Q: What does PBEsol give for Sb substituting for Si (Sb_{Si}) in tetragonal Fe₂GeSi (P4/mmm, no. 123) (1 in 8) (remark: doubtful: the average over energy may be far from the value at the Fermi level itself, and can even change the other way)?
A: The density of states N(E) averaged over approximately E_F ± 0.4 eV is 0.696 states/eV per atom.

Task: estimate the BEEF-vdW result for a 2D form of MgTeMoO₆.
Answer: electron affinity 5.02 eV

Task: estimate the HSE06 result for a neutral Ti vacancy (V_{Ti}) (site 1 of 4) in monoclinic Al₃Ti₈ (C2/m, no. 12) (33-atom cell, Al-rich) (remark: doubtful: it includes the strain energy of another functional's geometry).
Answer: formation energy 2.06 eV

Task: estimate the r2SCAN+D3(BJ) result for a sheet of V2S (P4/nmm) (3 layers).
Answer: E_vac − E_F 4.36 eV

Q: What does LDA give for a thin film exposing the (001) face of CoLaGe₂ (about 8 Å thick)?
A: The density of states N(E) averaged over approximately E_F ± 0.2 eV is 0.864 states/eV per atom.

Task: estimate the r2SCAN result for a tetragonal Cr₂W(001) slab (I4/mmm, no. 139) (4.4 Å film).
Answer: surface energy σ 2.52 J m-2

Task: estimate the SG4 result for cubic AlIrRuZr (F4̄3m, no. 216) (remark: without LO-TO splitting).
Answer: ω_max(Γ) 288 cm-1

Task: estimate the PBEsol result for a tetragonal Sn₄MnTe₅(110) slab (I4, no. 79) (13.8 Å film) (remark: not the ground state).
Answer: maximum site-projected spin moment 4.276 Bohr magnetons

Q: What does r2SCAN give for a neutral As vacancy (V_{As}) (site 3 of 4) in rhombohedral AlGa₇P₄As₄ (R3m, no. 160) (48-atom cell)?
A: The maximum site-projected spin moment is 0.110 Bohr magnetons.

Q: What does PBEsol give for a neutral Cu vacancy (V_{Cu}) (next to 9 Cu and 3 Ge) in rhombohedral Cu₅Ge (R32, no. 155) (24-atom cell, Cu-rich) (remark: doubtful)?
A: The formation energy is 0.67 eV.

Q: What does PBEsol give for Ga substituting for Al (Ga_{Al}) (site 1 of 2) in tetragonal Al₃Mn (I4/mmm, no. 139) (1 in 27) (remark: doubtful: the average over energy may be far from the value at the Fermi level itself, and can even change the other way)?
A: The density of states N(E) averaged over approximately E_F ± 0.4 eV is 0.420 states/eV per atom and the DOS spin polarization near E_F is -4.37 %.

Task: estimate the PBEsol result for tetragonal Ni₄Ti (I4/m, no. 87).
Answer: density of states N(E) averaged over approximately E_F ± 0.4 eV 1.240 states/eV per atom, shear modulus (VRH average) 76.61 GPa, isotropic Young's modulus in the Voigt–Reuss–Hill (VRH) scheme 205.3 GPa, elastic tensor component C11 304.1 GPa, elastic tensor component C12 153.6 GPa and elastic tensor component C13 183.8 GPa